Computed values

Calculations on chlorine displaced off-center from the copper lattice site in Cu2Al3 intermetallic in #164 with GGA-PBEsol (remark: not checked against measurements; a lower pair with a displaced host atom isn't counted; only metastable, as the same atoms are lower as a pair) yield a defect formation energy relative to the lowest-energy Cl site at the Cu-rich limit where a native defect becomes spontaneous of 0.14 eV.